{"compound": "Sc₃SiSe₂", "space_group": "C2/c", "method": "TM", "density of states within about 0.4 eV of the Fermi level [states/eV per atom]": 0.337}